* D023 MnPd3 (I4/mmm): PBEsol+SOC (remark: not the ground state) density of states within about 0.2 eV of the Fermi level 0.971 states/eV per atom, largest spin moment on one atom 3.854 μB, largest orbital moment on one atom, in size 0.011 μB; vs measured: ordered moment = 4.1 μB (long-period Cu3Au-type superlattice, powder, for Mn, neutron diffraction)
* face-centered cubic iridium, +3% shear deformation between [110] and [001]: r2SCAN density of states within about 0.2 eV of the Fermi level 0.901 states/eV per atom, mean Fermi velocity 7.951 10⁵ m/s, energy relative to the unstrained cell 11.12 meV/atom, shear stress 8.360 GPa
* NiAs-type IrSn, under 12 GPa: HSE06 density of states within about 0.2 eV of the Fermi level 0.265 states/eV per atom, mean Fermi velocity 10.88 10⁵ m/s
* Ni-Ag-Ru compound NiAgRu₆ (P2/m): AM05 density of states within about 0.2 eV of the Fermi level 0.967 states/eV per atom
* platinum monosilicide (PtSi) (P6₃/mmc): r2SCAN density of states within about 0.2 eV of the Fermi level 0.321 states/eV per atom, mean Fermi velocity 9.553 10⁵ m/s, shear modulus (Hill average) 61.85 GPa, Young's modulus (Hill average) 168.1 GPa, elastic constant C11 250.8 GPa, elastic constant C12 185.1 GPa
* WV₄C₅ (tungsten vanadium carbide) (P3m1): AM05 density of states within about 0.2 eV of the Fermi level 0.609 states/eV per atom
* Mo2NbGe2 (P4/mbm): AM05 (remark: doubtful) density of states within about 0.2 eV of the Fermi level 0.867 states/eV per atom
* Hf-Pd-Hg compound HfPdHg₂ (P4/mmm): AM05 density of states within about 0.2 eV of the Fermi level 0.823 states/eV per atom
* BaNiO₅PdY (P4mm), fixed BaYCuNiO₅ cell: r2SCAN density of states within about 0.2 eV of the Fermi level 0.261 states/eV per atom
* LaYCu₂Si₂ (lanthanum yttrium copper silicide) (P3̄m1): HISS density of states within about 0.2 eV of the Fermi level 0.201 states/eV per atom
* Nb-Mo-Ru-Co compound NbMoRuCo (F4̄3m), uniaxially strained by -2.4% along [111]: PBEsol density of states within about 0.2 eV of the Fermi level 1.474 states/eV per atom, mean Fermi velocity 1.882 10⁵ m/s, spin polarisation near the Fermi level -26.71 %, largest spin moment on one atom 0.340 μB, energy relative to the unstrained cell 5.613 meV/atom, uniaxial stress, positive in tension -6.541 GPa
* D022 vanadium trialuminide (I4/mmm): r2SCAN-L density of states within about 0.2 eV of the Fermi level 0.236 states/eV per atom, mean Fermi velocity 2.072 10⁵ m/s
* BGa₂InSb₄ (R3m): rev-vdW-DF2 density of states within about 0.2 eV of the Fermi level 0.078 states/eV per atom
* Pt₅NiPdSi₂ (platinum nickel palladium silicide) (I4̄m2), (001) biaxial strain, ε = -0.5%: rMS-RPBEl density of states within about 0.2 eV of the Fermi level 0.663 states/eV per atom
* WFe2AuN (P4/mmm): HSE06 (remark: not the ground state) density of states within about 0.2 eV of the Fermi level 0.242 states/eV per atom, spin polarisation near the Fermi level -37.24 %, largest spin moment on one atom 2.916 μB
* Mn-Au compound Mn₂Au₃ (I4/mmm), under biaxial strain of +3% in the (001) plane, other dimensions fixed: PBEsol density of states within about 0.2 eV of the Fermi level 0.440 states/eV per atom, spin polarisation near the Fermi level -26.46 %, largest spin moment on one atom 3.895 μB, orbital moment of the most magnetic element -0.007 μB, energy relative to the unstrained cell 23.72 meV/atom, mean in-plane stress, positive in tension 7.547 GPa
* Ti₃As (titanium arsenide) (Pm3̄n): PBEsol density of states within about 0.2 eV of the Fermi level 1.481 states/eV per atom
* Mn-Co-Pt-Pd compound Mn₂CoPt₂Pd₃ (Amm2): PBEsol density of states within about 0.2 eV of the Fermi level 1.084 states/eV per atom, spin polarisation near the Fermi level -8.22 %, largest spin moment on one atom 3.624 μB
* La₃SnN₂ (lanthanum tin nitride) (I4/mmm), fixed La₃SnO₂ cell: SOGGA11 density of states within about 0.2 eV of the Fermi level 0.643 states/eV per atom
* Ni-Ag compound NiAg₄ (Immm), fixed AuAg₄ cell: optPBE-vdW density of states within about 0.2 eV of the Fermi level 0.638 states/eV per atom
* La-Pt-Au-Pb compound LaPtAuPb₂ (P4/nmm): HSE06 density of states within about 0.2 eV of the Fermi level 0.281 states/eV per atom
* Mg3Y4Sn (R-3m), -2.4% uniaxial strain along [11-20]: HSE06 density of states within about 0.2 eV of the Fermi level 0.527 states/eV per atom
* beta1-AlCu₃ (Fm3̄m), uniaxially strained by +0.5% along [111]: SCAN density of states within about 0.2 eV of the Fermi level 0.256 states/eV per atom, mean Fermi velocity 12.23 10⁵ m/s
* rutile iridium(IV) oxide: HSE06 density of states within about 0.2 eV of the Fermi level 0.386 states/eV per atom